DFT results

crystal	symmetry	system	theory	remark	valence band maximum below the vacuum level [eV]
ordered Ga0.8Al0.2As	Cm, no. 8	(010) face, 4.0 Å film	DFT (LDA)	-	5.50
α-LiAlO2	R-3m, no. 166	(11-20) face, 5.6 Å film	r2SCAN+D4	-	6.19
BaSrNF	R3m, no. 160	(11-20) face, 3.8 Å film	PBE+D4	-	1.98
HfOS	P2_13, no. 198	(001) face, 5.6 Å film	DFT (LDA)	-	5.82
ordered GaSe0.5S0.5	P-3m1, no. 164	2D sheet, 3 layers	PBE+D3(BJ)	doubtful	5.72
Ga5P2As3	Imm2	(100) surface, 7.9 Å film	DFT-PBEsol	-	5.10
ordered Sn0.5Ge0.5	P6_3mc, no. 186	(10-10) face, 11.2 Å film, hydrogen-capped	DFT-PBEsol	-	4.36
theta-Al2O3	-	(100) face, 17.2 Å film	HSE06@PBE	-	8.19